Computed values

## corundum-type Ti2O3 (R-3c)
PBEsol results
incompressibility: 232 GPa
observed: bulk modulus 206.1 GPa (α-Al2O3 type, 300 K, isothermal, Hill average of single-crystal constants, ultrasonic pulse)

## Hf3SnO2(AsO4)4 (Cm)
r²SCAN results
enthalpy of formation: -2.25 eV/atom

## Ca7Cd4Sb4Te5 (R-3m)
DD-RSH-CAM with spin-orbit coupling results
calculated bandgap: 1.37 eV

## Li2Ge2O5 (Ccc2)
r²SCAN results
ε∞ (r2SCAN): 2.75

## Ti2VMo2Tc2 (R-3m)
r²SCAN results
average volume per atom: 14.8 Å^3/atom

## RbAl7O2N6 (Cmc21)
r2SCAN+rVV10 results
incompressibility: 137 GPa

## Rb3PO4 (Pmmn)
r²SCAN results
mass per unit volume: 3.89 g/cc
energy relative to competing phases: 16 meV atom⁻¹
cohesive energy Ec: 4.46 eV/atom

## CaCo7F16 (I422)
r2SCAN+U results
net magnetic moment μ: 0.12 Bohr magnetons per atom

## Li5Si2(0001) surface (R-3m)
RPBE results
energy of nitrogen adsorption with the revised Perdew–Burke–Ernzerhof (RPBE) functional: -0.70 eV

## Mg5Cd2NiO8 (P4/mmm), face: (0 0 1)
r2SCAN+U results
A({001})/A_total from the Wulff construction: 36 %

## LiAlSi2O6 (C2/c), ion: Cu, by: interstitial, directions: 1
a search for hops corrected in HSE06 (with a learned potential, which alone relaxed some or all structures) results
remark: here with no correction for the supercell's size
copper interstitial migration energy along the most favorable pathway (HSE06): 1.15 eV

## La17ScZn18Si18 (P-6m2)
r²SCAN results
incompressibility: 79 GPa